Calculated properties

Q: What does HSE06 ΔSCF on r²SCAN+rVV10 geometries give for a C atom (in C4F6; bonded to 2 F and C, and to O of the surface) of reacted hexafluorobutadiene (inserted into a surface Si-O bond) on amorphous SiO2 after drying, with 1.4 free OH/nm² and exposed, strained Si centers (0.69 nm⁻² coverage) (remark: not checked against measurements; one small patch, and a learned potential made the glass; the surface is metastable, as it has a lower form; other products may be lower)?
A: The core-level C 1s binding-energy shift (relative to C bonded to 2 F and C in gaseous C4F6) is 1.30 eV.